Simulation summary

- polar orthorhombic (Pca21) Hf0.5Zr0.5O2 with Al on 12.5% of the cation sites and Mo on 6.25% of the cation sites, stress-free, one quasi-random Hf13Zr13Al4Mo2O64 cell, single domain, axis 1 the long one and 3 along the polarization as counted from fluorite: PBEsol (remark: not checked against measurements; uncertain, as one strain is very soft) piezoelectric strain constant d33 -3.4 pm/V, piezoelectric strain constant d31 -11.6 pm/V, piezoelectric strain constant d32 -3.2 pm/V, piezoelectric strain constant d15 -14.8 pm/V, piezoelectric strain constant d24 9.9 pm/V